Calculated properties

crystal  symmetry  theory  result  experiment
Hf2OSe3  P21/m  r2SCAN+rVV10  density 7.22 g/cm^3; energy relative to the most stable decomposition products 100 meV/atom; E_coh 6.08 eV atom⁻¹  -
TmBr3 (thulium bromide)  R-3  DFT (PBE)  density 4.22 g/cm^3; energy relative to the most stable decomposition products -385 meV/atom  density = 5.02 g/cm³ (FeCl3 type)